Simulation summary

Mg₃CdTe₄ in P-43m, Mg-site Y, atomically ordered alloy; HSE06 hybrid DFT (remark: this method missed its lab check); lowest stable defect charge state -1 e
Al7BN8 in Cm, Cr on Al's site, an ordered alloy, on the 4b site with 4 N neighbours at a mean 1.90 Å; DD-RSH-CAM (remark: a charge may not be stable; the carriers may be the host's own; this method missed its lab check); lowest stable defect charge state -3 e
As₂Se₃ in C2/m, As-site Re, Wyckoff position 4i, 6-fold coordinated by Se, average bond length 2.68 Å; DD-RSH-CAM (remark: a charge may not be stable; a further charge may be stable; this method missed its lab check); lowest stable defect charge state -2 e
wurtzite BeO in P6₃mc, interstitial Fe; DD-RSH-CAM (remark: a lower state may be missing; a further charge may be stable; this method missed its lab check); lowest stable defect charge state -4 e
Al₂SbAs in P-4m2, As-site Sn, atomically ordered alloy; DD-RSH-CAM (remark: this method missed its lab check); lowest stable defect charge state -1 e
alpha-Ga₂O₃ in R-3c, Ga-site Ce; DD-RSH-CAM (remark: a further charge may be stable; not checked against measurements); lowest stable defect charge state 0.00 e
CuAu-I GaAlAs₂, Al-site Ni, atomically ordered alloy; HSE06 hybrid DFT (remark: a charge may not be stable; this method missed its lab check); lowest stable defect charge state -2 e
normal spinel MgAl₂O₄, Al-site Sn; HSE06 hybrid DFT (remark: a charge may not be stable; this method missed its lab check); lowest stable defect charge state -3 e
cubic Y2O3 in Ia-3, interstitial Mn; DD-RSH-CAM (remark: a lower state may be missing; a charge may not be stable; the carriers may be the host's own; this method missed its lab check); lowest stable defect charge state -3 e
InAl₃P₄ in P-43m, In-site Ru, atomically ordered alloy; r2SCAN with HSE06 band edges (remark: a charge may not be stable); lowest stable defect charge state -2 e
YAl₃N₄ in Cm, Al-site Pb, ordered compound, not a random alloy, Wyckoff site 2a, 4 × N at d_avg = 1.96 Å; DD-RSH-CAM (remark: a charge may not be stable; this method missed its lab check); lowest stable defect charge state -3 e
Ga₇AlAs₈ in F-43m, Al-site Rh, atomically ordered alloy; DD-RSH-CAM (remark: a charge may not be stable); lowest stable defect charge state -2 e